NaPb2Tm (No. 123) | r2SCAN meta-GGA | atomic volume 27.9 Å3/atom
Sr2PdO3 (Immm) | r2SCAN meta-GGA | ω_max(Γ) without LO-TO splitting 624 cm-1
Al2Li2SeTe3 (No. 5), carriers: holes | a thermal average over PBEsol's bands (fitted to HSE06's, with spin-orbit coupling) | hole transport effective mass m*σ from HSE06 bands 0.714 m0
AgBrI (No. 8), wavelength: 700, thickness: 10 | r2SCAN meta-GGA | plasma energy (minimum over polarisation directions) 0.56 eV | optical transmission window width above the lowest-energy plasmon 1.13 eV | R(700 nm) 41 % | plasmonic figure of merit −ε′/ε″ at 700 nm 0.34 | L* 71 | redness (a*) -3
γ-PdCl2 (P21/c) | an independent-particle absorption spectrum (r2SCAN+rVV10, shifted to HSE06's gap) (remark: by direct transitions alone, 0.64 eV above the indirect gap) | optical absorption edge taken at α = 1 μm⁻¹ 2.73 eV
BIr3Ru (No. 156) | r2SCAN meta-GGA | current spin polarisation (positive for majority spin) 0.0 % | smallest principal plasma frequency 3.86 eV | ωp (maximum over directions) 8.03 eV | resistivity–MFP product 6.4 10⁻¹⁶ Ω m² | best-axis ρλ product 4.8 10⁻¹⁶ Ω m² | ρ × λ (worst-case axis) 17.6 10⁻¹⁶ Ω m²
SrPdO2 (P4/mmm) | DFT (PBEsol) | atomic volume 13.8 Å3/atom
Rb4Au3Cl (Im-3m) | r2SCAN with spin-orbit coupling | valence-band-edge valley splitting calculated with r²SCAN 0.000 meV
ScNbC2 (R-3m) | r2SCAN, from the optical spectrum | Drude plasma frequency 3.44 eV
indium monotelluride (InTe) (No. 194), gap: HSE06, wavelength: 589, thickness: 500 | r2SCAN with spin-orbit coupling, by independent particles and with the shift to HSE06's gap, at long wavelengths | static refractive index (independent-particle approximation with spin-orbit coupling) 3.05 | long-wavelength birefringence in the independent-particle approximation with spin-orbit coupling 0.133
Be2Pd2Sr (No. 139) | DFT (PBEsol) | crystallographic density Dx 6.31 g cm⁻³ | density of states at the Fermi energy 0.28 per eV per atom
tungsten thiotetrachloride (WSCl4) (No. 79) | the Bethe-Salpeter equation (on r2SCAN's bands) | BSE binding energy of the lowest singlet exciton 1.633 eV | splitting between the lowest singlet and the lowest bright exciton 853 meV | first bright exciton's total oscillator strength 1.60 per nm³ | polarization-maximized oscillator strength of the lowest bright excitonic transition 2.4 per nm³ | ΔEST 395.8 meV
KBaP (F-43m) | HSE06 hybrid DFT | computed VBM–CBM gap 1.80 eV
Bi2KS4Tl (No. 10) | r2SCAN+rVV10 | crystallographic density Dx 6.12 g cm⁻³ | energy relative to competing phases -1 meV/atom | E_coh per atom 3.31 eV per atom
AlOs2Ti (No. 225) | time-dependent r2SCAN | main EELS peak energy (TDDFT) 25.2 eV
wurtz-stannite CdLi2S4Si | r2SCAN, for one domain at 0 K | absolute c-axis piezoelectric strain coefficient d33 6.8 pC/N
indium oxychloride (InOCl) (No. 59) | vdW-DF3-opt2 | atomic volume 19.6 Å3/atom
GeIn2O6Si (No. 163) | a calculation of effective masses (r2SCAN on HSE06's structure, without spin-orbit coupling) | depth of the highest opposite-spin valence state below the valence band maximum 0.00 eV
GeO6Si2 (No. 144) | r2SCAN meta-GGA | static dielectric constant 5.0
BiLuO8P2 (No. 154) | r2SCAN meta-GGA | crystallographic density Dx 5.52 g cm⁻³ | energy relative to competing phases 51 meV/atom | E_coh per atom 5.63 eV per atom
ScSn5 (No. 63), wavelength: 633, thickness: 10 | DFT (PBEsol) | ⟨σ_abs⟩/V over the 400–700 nm band for a small sphere in H₂O 10.7 μm² per μm³ | ⟨σ_abs⟩/V over the 700–1350 nm band for a small sphere in H₂O 1.9 μm² per μm³ | mean imaginary relative permittivity ε″ due to interband transitions in the 800–2500 nm range 76.7
Li3Cu2P2 (R-3m) | DFT (PBEsol) | resistivity of a square wire of width 8 nm at 300 K 22.7 uOhm cm
AlPdSi (No. 216) | DFT (PBEsol) | ΔEf -0.54 eV per atom
Li2Tm3PS4 (R-3m) | HSE06 hybrid DFT (remark: 4f levels left out) | computed lowest direct bandgap 2.39 eV